CrTi2TaC4 (space group Cmmm), +1% uniaxial strain along [001] by GGA-PBE => longest distance from Cr to its first shell of neighbours 2.134 Å, mean transverse strain -0.205 %